DFT results

With DFT-LDA, we obtain for novgorodovaite (CaCH2O3Cl) (-1% biaxial strain in the (001) plane) (remark: doubtful) a hole mass (harmonic mean over directions) of 2.507 m_e.

Calculations on monoclinic Ti3GeO8 in Cm (+3% biaxial strain in the (100) plane, other dimensions held) with revPBE (remark: doubtful) yield a hole mass (harmonic mean over directions) of 2.033 m_e.

With r2SCAN meta-GGA, we obtain for half-Heusler HfNiSi (+3% biaxial strain in the (001) plane) a hole mass (harmonic mean over directions) of 0.513 m_e.

Calculations on trigonal In3GaSe4 in P3m1 (+1% uniaxial strain along [0001]) with PBE+D3 yield a hole mass (harmonic mean over directions) of 0.149 m_e.

With PBE+D3, we obtain for orthorhombic GeSiO4 in Pmn21 (+3% shear strain between [001] and [100]) a hole mass (harmonic mean over directions) of 1.332 m_e.

With DFT-LDA, we obtain for matlockite-type BaFCl (at 2 GPa) a hole mass (harmonic mean over directions) of 1.244 m_e.

Calculations on alpha-PbF2 with r2SCAN meta-GGA yield a hole mass (harmonic mean over directions) of 1.764 m_e.

With DFT (PBE), we obtain for tetragonal Zn2STe in P-4m2 (-1.5% biaxial strain in the (110) plane) a hole mass (harmonic mean over directions) of 0.233 m_e, an energy relative to the unstrained cell of 2.704 meV/atom and a mean in-plane stress, positive in tension of -1.107 GPa.

With GLLB-SC, we obtain for cubic perovskite BaTiO3 (-2% uniaxial strain along [001]) (remark: doubtful) a hole mass (harmonic mean over directions) of 0.726 m_e.

With revTPSS, we obtain for hexagonal Mg4As2Se in P-6m2 a hole mass (harmonic mean over directions) of 0.512 m_e.

Calculations on Zn2HfSiO6 in R3 with WC yield a hole mass (harmonic mean over directions) of 3.158 m_e.

With r2SCAN meta-GGA, we obtain for cubic PbHfO3 in Pm-3m (remark: doubtful) a hole mass (harmonic mean over directions) of 0.503 m_e.

Calculations on trigonal WMo3Se3Te5 in P3m1 (+3.38% shear strain between [1-100] and [0001]) with rev-vdW-DF2 yield a hole mass (harmonic mean over directions) of 2.623 m_e, an energy relative to the unstrained cell of 1.571 meV/atom and a shear stress of 0.577 GPa.

Calculations on rhombohedral GaAl7P8 in R3m (+1% biaxial strain in the (11-20) plane) with DFT (PBEsol) yield a hole mass (harmonic mean over directions) of 0.362 m_e, an energy relative to the unstrained cell of 2.181 meV/atom and a mean in-plane stress, positive in tension of 1.737 GPa.

Calculations on hexagonal Sc2GaAlO6 in P-6m2 with DFT (PBEsol) yield a hole mass (harmonic mean over directions) of 1.132 m_e.

With DFT (PBE), we obtain for trigonal MgZnO2 in P3m1 (+1.6% biaxial strain in the (0001) plane, other dimensions held) a hole mass (harmonic mean over directions) of 0.904 m_e, an energy relative to the unstrained cell of 5.443 meV/atom and a mean in-plane stress, positive in tension of 4.326 GPa.

Calculations on tetragonal K2NaCl3 in I4/mmm with r2SCAN meta-GGA yield a hole mass (harmonic mean over directions) of 2.003 m_e.

With DFT (PBE), we obtain for RbIF2 in R-3m a hole mass (harmonic mean over directions) of 2.053 m_e.

Calculations on tetragonal Ba2ZrPbO6 in P4/mmm (-1.2% biaxial strain in the (001) plane) with AM05 yield a hole mass (harmonic mean over directions) of 1.415 m_e.

With DFT (PBEsol), we obtain for tetragonal Pb3Ti2SiO9 in P4/mmm a hole mass (harmonic mean over directions) of 0.405 m_e.

With DFT (PBEsol), we obtain for wurtzite MgO in P63mc a hole mass (harmonic mean over directions) of 0.972 m_e, a shear modulus (Hill average) of 41.07 GPa, a Young's modulus (Hill average) of 110.0 GPa, an elastic constant C11 of 195.3 GPa and an elastic constant C12 of 104.2 GPa. In the lab, MgO (Fm-3m) shows a shear modulus of 130.8 GPa. In the lab, MgO (phase not stated) shows a Young's modulus of 310 GPa (single crystal, 298 K, whisker, along whisker axis).

With r2SCAN meta-GGA, we obtain for trigonal ScCu2GaO4 in P-3m1 (+1.5% biaxial strain in the (0001) plane) (remark: doubtful) a hole mass (harmonic mean over directions) of 2.176 m_e.

Calculations on monoclinic Cd6ZnS7 in Cm (+1.12% shear strain between [100] and [010]) with DFT (PBEsol) yield a hole mass (harmonic mean over directions) of 0.297 m_e, an energy relative to the unstrained cell of 0.257 meV/atom and a shear stress of 0.305 GPa.

With DFT (PBE), we obtain for orthorhombic In2AlN3 in Cmc21 (-0.8% biaxial strain in the (100) plane) a hole mass (harmonic mean over directions) of 0.336 m_e, an energy relative to the unstrained cell of 1.476 meV/atom and a mean in-plane stress, positive in tension of -2.115 GPa.

With GLLB-SC, we obtain for tetragonal MgCu2O4 in I41/a (remark: doubtful) a hole mass (harmonic mean over directions) of 3.050 m_e.

Calculations on rhombohedral Sb2SSeTe in R3m (+1.5% biaxial strain in the (0001) plane) with PBE+D3 yield a hole mass (harmonic mean over directions) of 0.210 m_e, an energy relative to the unstrained cell of 3.153 meV/atom and a mean in-plane stress, positive in tension of 1.217 GPa.

Calculations on rhombohedral CuAlC2O6 in R-3 with WC (remark: doubtful) yield a hole mass (harmonic mean over directions) of 5.046 m_e.

Calculations on monoclinic ZnSnN2 in P21/c with DFT-LDA (remark: doubtful: the gap is so narrow that the bands may be inverted) yield a hole mass (harmonic mean over directions) of 0.112 m_e.

Calculations on spinel Mg2GeO4 with AM05 yield a hole mass (harmonic mean over directions) of 0.910 m_e.

Calculations on a nanosheet of In2SeS (+1% biaxial strain in its plane) with DFT (PBE) yield a hole mass (harmonic mean over directions) of 3.756 m_e.

With LAK, we obtain for orthorhombic Pb2SnTiO6 in Pmm2 (remark: doubtful) a hole mass (harmonic mean over directions) of 0.718 m_e.

With RPBE, we obtain for InAsAlN3 in P21 a hole mass (harmonic mean over directions) of 1.677 m_e.